First-principles data

Crystal & Space group & Theory & Remark & Mixing energy relative to NbSe₂ and NbS₂ in the P3̄m1 structure [meV atom⁻¹] \\
\hline
ordered NbSe₁.₇₅S₀.₂₅ & P3m1 & r2SCAN-L & doubtful: it includes the strain energy of another functional's geometry & 0.106 \\